Calculations on Sr2AlNbO6 in Fm-3m (+2% biaxial strain in the (001) plane, other dimensions held) with MACE-MPA-0 (machine-learned potential) yield an E(ε) − E(0) of 10.75 meV/atom and an average in-plane stress (tensile positive) of 6.655 GPa. With PET-OMat-S (machine-learned potential), we obtain for In2GaAlP4 in Cm (-3.6% biaxial strain in the (100) plane) an E(ε) − E(0) of 30.00 meV/atom and an average in-plane stress (tensile positive) of -5.918 GPa. With r2SCAN+rVV10, we obtain for monoclinic SO3 in P2_1/c ([001]–[010] shear strain: +4.5%) an E(ε) − E(0) of 0.798 meV/atom and a tangential stress of 0.456 GPa. With r2SCAN+SOC, we obtain for KRbLaYTe4 in P2/m (-1.6% biaxial strain in the (001) plane) an E(ε) − E(0) of 3.579 meV/atom and an average in-plane stress (tensile positive) of -0.941 GPa. With revTPSS, we obtain for trigonal GaBP2 in P3m1 (biaxially strained by +3% in the (0001) plane) an E(ε) − E(0) of 19.84 meV/atom and an average in-plane stress (tensile positive) of 6.568 GPa. Calculations on B1 SrSe (biaxially strained by -2.4% in the (001) plane) with AM05 yield an E(ε) − E(0) of 12.94 meV/atom and an average in-plane stress (tensile positive) of -3.116 GPa. Calculations on monoclinic AsTe2 in C2/m ([001]–[010] shear strain: +4.5%) with LDA yield an E(ε) − E(0) of 1.669 meV/atom and a tangential stress of 0.546 GPa. Calculations on rhombohedral Cd5SSeTe3 in R3m (+1.6% [0001] uniaxial strain) with PBEsol yield an E(ε) − E(0) of 1.381 meV/atom and a uniaxial tensile stress (negative in compression) of 0.901 GPa. With rigid-ion Morse (force field), we obtain for B8 BaO (+2.4% [1-100] uniaxial strain) an E(ε) − E(0) of 2.064 meV/atom and a uniaxial tensile stress (negative in compression) of 1.363 GPa. Calculations on orthorhombic BaCu4As2 in Cmmm (+2.4% (100) biaxial strain, out-of-plane dimension fixed) with HSE12s+SOC (remark: doubtful) yield an E(ε) − E(0) of 9.330 meV/atom. Calculations on Ca6S5Se in C2/m (-3% uniaxial strain along [100], other dimensions held) with PBEsol yield an E(ε) − E(0) of 7.522 meV/atom and a uniaxial tensile stress (negative in compression) of -3.616 GPa. Calculations on rocksalt ZnO in Fm-3m (-1% [001] uniaxial strain) with AM05 yield an E(ε) − E(0) of 0.508 meV/atom and a uniaxial tensile stress (negative in compression) of -1.778 GPa.